Q: What does optPBE-vdW give for Sn on the Mn site in NaMnSi2O6 [C2/c] (1 in every 4 substituted) (remark: doubtful: it includes the strain energy of another functional's geometry)?
A: The ΔE_sub is 0.6 eV.

Task: estimate the r2SCAN+SOC result for Sb on the Si site (8-fold site) in CaNi4Si6 [I-42m] (1 in every 18 substituted).
Answer: D(E) averaged from about 0.4 eV below to about 0.4 eV above E_F 0.339 states/eV per atom